Simulation summary

PBEsol gives the band of the C-H stretch of CH3 bonded to C (mixed with the antisymmetric C-H stretch of CH2 bonded to C and Zn; one mode per cell) at the reacting site after the step Hf-O-H* + ZnEt2 → Hf-O-ZnEt* + C2H6 (earlier: HfCl4 binds at O-H and loses Cl as HCl, then H2O replaces the grafted group's Cl with OH, releasing HCl (three times)) on (101) surface of α-cristobalite SiO$_2$ with 4.9 Q³ silanols/nm² (1.6 nm² cell) (remark: not checked against measurements; another conformer than in r2SCAN+rVV10; the product may have lower forms) an IR intensity per cell with the field normal to the surface of 15 km/mol.